Simulation summary

According to PBEsol, the (001) surface of TmSb [Fm-3m] (12.2 Å film) has a mean distance to the nearest neighbour of 3.058 Å, a distance between the film's outermost nuclei of 9.418 Å and a shortest distance between two atoms of 3.054 Å.

At the PET-OMat-S+D3(BJ) (machine-learned potential) level, a 2D slab of chloromagnesite (magnesium chloride) (2 ML) shows a cleavage energy of 0.2 J/m2.

According to r2SCAN, the neutral point defect Seᵢ in Ca₅Se₄Te [I4/m, no. 87] (relative to the pure elements, supercell of 30 atoms) has a formation energy of 1.7 eV.

At the r2SCAN level, the InSeO₃F (010) surface [P2₁/m, no. 11] (film thickness 10.2 Å) shows a surface energy of 0.4 J/m2.